First-principles data

## orthorhombic ZrFe2Al5 (space group Cmme)
r2SCAN results
density of states at the Fermi level: 0.50 per eV per atom